First-principles data

rVV10 run on InS [R-3m], sheet, 4 layers finished: directional harmonic mean hole mass ⟨1/mh*⟩⁻¹ = 2.634 m_e
DFT (r2SCAN) run on BeZn2Te2Se [Cm] finished: directional harmonic mean hole mass ⟨1/mh*⟩⁻¹ = 0.293 m_e, Voigt–Reuss–Hill shear modulus = 30.11 GPa, isotropic Young's modulus in the Voigt–Reuss–Hill (VRH) scheme = 76.74 GPa, alloy formation enthalpy from the P3m1 parent compounds BeZn₂Te₃ and BeZn₂Se₃ = 34.67 meV/atom, Hill-averaged Poisson ratio = 0.275, polycrystalline longitudinal sound velocity = 4.268 km s⁻¹
DFT (r2SCAN) run on Cs2K2HgSb2 [R-3m] finished: directional harmonic mean hole mass ⟨1/mh*⟩⁻¹ = 1.265 m_e
AK13 run on CoSbP [P2₁/c] (remark: doubtful: the gap is so narrow that the bands may be inverted) finished: directional harmonic mean hole mass ⟨1/mh*⟩⁻¹ = 0.391 m_e
DFT (r2SCAN) run on Sr2Zr3O8 [C2/m] finished: directional harmonic mean hole mass ⟨1/mh*⟩⁻¹ = 2.255 m_e
rVV10 run on Sn5S8Se2 [C2/m], sheet, 1 layer finished: directional harmonic mean hole mass ⟨1/mh*⟩⁻¹ = 0.426 m_e
DFT (PBEsol) run on BaPbZr₂O₆ [R3] finished: directional harmonic mean hole mass ⟨1/mh*⟩⁻¹ = 1.450 m_e, alloy formation enthalpy from the R3̄ parent compounds PbZrO₃ and BaZrO₃ = -5.303 meV/atom
DFT (PBEsol) run on NaLiPbGeCl₆ [R3] finished: directional harmonic mean hole mass ⟨1/mh*⟩⁻¹ = 1.048 m_e, Voigt–Reuss–Hill shear modulus = 6.52 GPa, isotropic Young's modulus in the Voigt–Reuss–Hill (VRH) scheme = 17.27 GPa, elastic stiffness constant C11 = 26.57 GPa, elastic stiffness constant C12 = 15.47 GPa, elastic stiffness constant C13 = 11.52 GPa
vdW-DF3-opt1 run on SrPO₃F [P2₁/c] finished: directional harmonic mean hole mass ⟨1/mh*⟩⁻¹ = 7.468 m_e
DFT (r2SCAN) run on Zr2Mo3WO16 [P1] (remark: doubtful) finished: directional harmonic mean hole mass ⟨1/mh*⟩⁻¹ = 2.270 m_e
DFT (r2SCAN) run on LiMgCl₂Br [P2₁/m] (remark: doubtful) finished: directional harmonic mean hole mass ⟨1/mh*⟩⁻¹ = 1.478 m_e
DFT (r2SCAN) run on ordered Mg₀.₇₅Zn₀.₂₅Ge₀.₅Si₀.₅O₃ [P1] (remark: doubtful) finished: directional harmonic mean hole mass ⟨1/mh*⟩⁻¹ = 2.470 m_e
AM05 run on HgZn₂SSe₂ [I4̄m2] finished: directional harmonic mean hole mass ⟨1/mh*⟩⁻¹ = 0.161 m_e, Voigt–Reuss–Hill shear modulus = 19.32 GPa, isotropic Young's modulus in the Voigt–Reuss–Hill (VRH) scheme = 52.32 GPa, elastic stiffness constant C11 = 90.70 GPa, elastic stiffness constant C12 = 34.45 GPa
HSE06+D3(BJ) run on AtBr2Cl [Cmc21] finished: directional harmonic mean hole mass ⟨1/mh*⟩⁻¹ = 1.306 m_e, Voigt–Reuss–Hill shear modulus = 5.56 GPa, isotropic Young's modulus in the Voigt–Reuss–Hill (VRH) scheme = 14.73 GPa, highest Γ-point phonon frequency of the simulation cell = 301.7 cm^-1, alloy formation enthalpy from the Cmc21 parent compounds AtCl₃ and AtBr₃ = -6.974 meV/atom, Hill-averaged Poisson ratio = 0.324
rVV10 run on V₂CdCl₆ [C2/m], freestanding sheet, thickness 1 layer (remark: not the ground state; doubtful) finished: directional harmonic mean hole mass ⟨1/mh*⟩⁻¹ = 3.943 m_e
DFT (r2SCAN) run on HgIn₂PbI₄ [C2/m] finished: directional harmonic mean hole mass ⟨1/mh*⟩⁻¹ = 0.585 m_e
vdW-DF-cx run on In₂Ga₄Te₃S₃ [Cm] finished: directional harmonic mean hole mass ⟨1/mh*⟩⁻¹ = 0.643 m_e
v2-sregTM run on MgCdHg₄S₆ [Cm] finished: directional harmonic mean hole mass ⟨1/mh*⟩⁻¹ = 0.253 m_e
DFT (r2SCAN) run on ordered K₂.₅Rb₁.₅ThSe₄ [P1] (remark: doubtful) finished: directional harmonic mean hole mass ⟨1/mh*⟩⁻¹ = 1.525 m_e
DFT (r2SCAN) run on HgP₂ [P4₃2₁2] (remark: doubtful) finished: directional harmonic mean hole mass ⟨1/mh*⟩⁻¹ = 0.505 m_e
r²SCAN+rVV10+SOC run on Mg₂Pb₂SnS₅ [R3m] finished: directional harmonic mean hole mass ⟨1/mh*⟩⁻¹ = 0.276 m_e
DFT (r2SCAN) run on SrYAgSSe₂ [Cmcm] finished: directional harmonic mean hole mass ⟨1/mh*⟩⁻¹ = 0.526 m_e
rVV10 run on CaThI₆ [C2/m] finished: directional harmonic mean hole mass ⟨1/mh*⟩⁻¹ = 1.187 m_e, Voigt–Reuss–Hill shear modulus = 8.50 GPa, isotropic Young's modulus in the Voigt–Reuss–Hill (VRH) scheme = 21.80 GPa, Hill-averaged Poisson ratio = 0.281
mBJ run on HgSe [Pnma] finished: directional harmonic mean hole mass ⟨1/mh*⟩⁻¹ = 0.731 m_e [expt.: HgSe (zinc blende, F-43m): hole mass 0.78 m_e]